Computed values

With PBEsol, we obtain for Ni2GeSi (space group P21/m) a cell volume per atom of 12 Å³/atom.